With r2SCAN+U, we obtain for YBiCr2O6 (R3) a rate of change of the band gap with pressure of -29.6 meV/GPa, a computed volume deformation potential of the band gap a_V of 4.33 eV, a computed dE_g^dir/d ln V of 6.31 eV, a fractional change in magnetic moment per fractional change in volume of 0.22 and a hydrostatic bulk modulus of 146 GPa.
Calculations on cubic CaCu3Cr2Sb2O12 (Pn-3) with r2SCAN+U yield a rate of change of the band gap with pressure of 2.4 meV/GPa, a computed volume deformation potential of the band gap a_V of -0.51 eV, a computed dE_g^dir/d ln V of -0.68 eV, a fractional change in magnetic moment per fractional change in volume of 0.29 and a hydrostatic bulk modulus of 210 GPa.
Calculations on trigonal YCuSeS (P3m1) with DFT-r2SCAN yield a rate of change of the band gap with pressure of -23.1 meV/GPa, a computed volume deformation potential of the band gap a_V of 1.71 eV, a computed dE_g^dir/d ln V of -1.94 eV and a hydrostatic bulk modulus of 73.9 GPa.
Calculations on triclinic Ba2Pt7O18 (barium platinum oxide) (P-1) with DFT-r2SCAN yield a rate of change of the band gap with pressure of -1.5 meV/GPa, a computed volume deformation potential of the band gap a_V of 0.20 eV, a computed dE_g^dir/d ln V of 0.14 eV, a fractional change in magnetic moment per fractional change in volume of 0.55 and a hydrostatic bulk modulus of 138 GPa.